DFT results

crystal & symmetry & system & method & remark & surface energy [J/m²] \\
\hline
ordered W$_{0.5}$Mo$_{0.5}$(010) surface & Cmmm & slab thickness = 6.7 Å & vdW-DF & doubtful: it includes the strain energy of another functional's geometry & 3.00 \\
Rb2SnF6 & P-3m1 & (11-20) surface, 9.3 Å film & RPBE & doubtful: it includes the strain energy of another functional's geometry & 0.25 \\
CoCu & P-6m2 & (11-20) surface, 8.7 Å film & MEAM (force field) & - & 1.69 \\
AgCd(11$\bar{2}$0) surface & P$\bar{6}$m2 & slab thickness = 7.5 Å & DFT (PBEsol) & - & 0.92 \\